Calculations on the etch step *Pd + *Cl → PdCl(g) (the Pd is an adatom, and takes Cl from the terrace) on (111) surface of palladium carrying 1.0 Cl per nm² on the terrace (1.05 nm² cell) with RPBE//r²SCAN+rVV10 (remark: not checked against measurements; its electronic state is in doubt; the saddle may be that of another motion) yield a barrier height of 0.09 eV and a reverse barrier from the adsorbed products of 0.06 eV.
With RPBE//r²SCAN+rVV10, we obtain for the reaction O-H* + SiMe4 → O-SiMe3* + CH4 (first ligand exchange) on amorphous SiO2 with 4.1 OH per nm² (1.45 nm² cell) (remark: r2SCAN+rVV10 missed its lab check on barriers; one patch of a glass that a learned potential made; the reference surface relaxed to a lower form) an energy barrier relative to the adsorbed reactants of 1.49 eV, an energy of the transition state with respect to the infinitely separated reactants of 1.86 eV, a reverse barrier from the adsorbed products of 2.79 eV and an overall ΔE‡ including the desorption step (greatest rise from any state to any that follows it) of 1.86 eV.
Calculations on the reaction AlCH3(g) + H* → AlH(CH3)* (insertion in a surface bond) at a surface N atom on H-terminated GaN(000-1) (H on three top atoms in four, 1.05 nm² cell) with RPBE//r²SCAN+rVV10 (remark: not checked against measurements) yield an activation barrier relative to the adsorbed state of 0.79 eV, a TS energy vs. separated reactants of -0.12 eV and an E_a,rev of 1.97 eV.
Calculations on the etch step (*Ge)SiCl3 + HF(g) → *GeH + SiCl3F(g) (HF breaking the last Si-Ge back bond) on H-covered Ge(111) with one adatom bound to each topmost Ge (1.25 nm² cell) with RPBE//r²SCAN+rVV10 (remark: r2SCAN+rVV10 missed its lab check on barriers) yield an activation barrier relative to the adsorbed reactants of 1.82 eV, an E_TS (relative to separated reactants) of 1.82 eV and a reverse barrier from the adsorbed products of 2.93 eV.